* In3Al2P2As3 [Imm2]: PBEsol bulk modulus B0 67 GPa
* Cd4S2SeTe [I-42m]: PET-MAD-S 1.6 (machine-learned potential) bulk modulus B0 50 GPa
* MgLuPdAg [F-43m, #216]: PBEsol bulk modulus B0 92 GPa
* NbMoCuAl5 [Pmm2]: PBEsol bulk modulus B0 144 GPa
* MgGa3 [Pm-3m, #221]: PBEsol bulk modulus B0 59 GPa
* B20 RhSi [P213, #198]: PET-OMAD-S (machine-learned potential) bulk modulus B0 228 GPa
* MoIr4Al3 [P4/mmm]: PBEsol bulk modulus B0 259 GPa
* NaBiSe2 [R3m, #160]: PET-OMAD-S (machine-learned potential) bulk modulus B0 34 GPa